Computed values

r²SCAN on HSE06 geometries predicts that a Ge-for-Mg substitution in magnesia (charge +1, spin 1/2, about Oh symmetry, nucleus: Mg with 6 O at 2.07 to 2.15 Å, 4.24 Å from the atom with the most spin, mean of 6 alike) (remark: this charge is never the stable one; the isotropic part lacks core polarization) has a ²⁵Mg isotropic hyperfine coupling constant of -4.50 MHz and a ²⁵Mg axial hyperfine parameter b (A∥ = a + 2b) of -0.38 MHz.
DD-PBE0 on HSE06 geometries predicts that Mg on Al's site next to Si on Al's site in wurtzite AlN (P63mc) (charge +1, spin 1/2, about C1 symmetry, nucleus: Mg with 4 N at 1.98 to 2.24 Å, part of the defect, 2.24 Å from the atom with the most spin) (remark: the isotropic part lacks core polarization) has a ²⁵Mg isotropic hyperfine coupling constant of 8.86 MHz and a ²⁵Mg axial hyperfine parameter b (A∥ = a + 2b) of -1.81 MHz.
PBEsol on HSE06 geometries gives a Mo–Mg defect pair (Mo_In–Mg_In) in bixbyite indium sesquioxide (No. 206) (charge +1, spin 1/2, on the In site with 6 O at a mean 2.18 Å and the In site with 6 O at a mean 2.19 Å, about C1 symmetry, nucleus: Mg with 5 O at 2.04 to 2.18 Å, part of the defect, 3.45 Å from the atom with the most spin) (remark: the isotropic part lacks core polarization) a ²⁵Mg isotropic hyperfine coupling constant of -0.20 MHz and a ²⁵Mg axial hyperfine parameter b (A∥ = a + 2b) of -0.10 MHz.
r²SCAN on HSE06 geometries predicts that a Si–Mg defect pair (Si_N–Mg_Si) in beta-silicon nitride (charge 0, spin 1/2, on the N site with 3 Si at a mean 1.73 Å, about Cs symmetry, nucleus: Mg with 3 N at 2.12 to 2.18 Å and 1 Si at 2.45 Å, part of the defect, 2.53 Å from the atom with the most spin) (remark: the isotropic part lacks core polarization) has a ²⁵Mg isotropic hyperfine coupling constant of 0.92 MHz and a ²⁵Mg axial hyperfine parameter b (A∥ = a + 2b) of -3.47 MHz.